1. Ti-site-substituted SrTiO3 in the perovskite structure (1 Ge per 8 f.u.), stress-free, space group R-3, pseudocubic axes a ≤ b ≤ c, single domain at 0 K and fixed strain: r²SCAN+rVV10 with PBEsol's Born charges and ε∞ (remark: this method missed its lab check; a very soft mode makes the permittivity uncertain along one axis; functionals disagree over twofold along one direction; functionals disagree on whether it's polar; its symmetry isn't settled; omits the quantum motion that keeps real SrTiO3 non-polar) orientationally averaged static dielectric constant 500, static relative permittivity along the a axis 500, zero-frequency dielectric constant for E ∥ b 500, static εr along c 500